First-principles data

PbCrPaO$_{6}$ (space group P312) by r2SCAN meta-GGA → electrons per atom (filled shells, Pa 6d) 1.5, band centre from the valence band top (filled shells, Pa 6d) -4.21 eV, electrons per atom (filled shells, Pa 5f) 1.4, band centre from the valence band top (filled shells, Pa 5f) -2.94 eV, electrons per atom (filled shells, O 2p) 4.8, band centre from the valence band top (filled shells, O 2p) -3.27 eV
Ba$_{2}$PdZn$_{3}$Ga$_{4}$ (space group P$\bar{4}$m2) by r2SCAN meta-GGA → nearest neighbours (Pd–Ga) 2.57 Å, nearest neighbours (Zn–Ga) 2.57 Å, nearest neighbours (Ba–Zn) 3.46 Å